According to r²SCAN molecular dynamics, the recoil ejection of Cl from the surface of hydroxylated monoclinic HfO2(001), with 7.6 bridging OH per nm², then modified (OH replaced by Cl: 0.9 per nm²) (single trajectory, topmost Cl bonded to 2 Hf atoms of the slab and given 6.525 eV of kinetic energy along the outward normal, 1.06 nm² supercell, T = 0 K) has a maximum restoring force on the Cl atom of 1.87 eV/Å, an outward z-displacement of Cl at max. force of 0.85 angstrom, a polar ejection angle θ as the Cl clears the surface of 8 deg, a kinetic energy of the outgoing chlorine atom transverse to the surface normal as it comes free of 0.05 eV, an E_kin of the slab at the instant the ejected Cl clears the surface of 0.41 eV and a max atomic displacement (slab atoms, at the time of Cl escape) of 0.64 angstrom.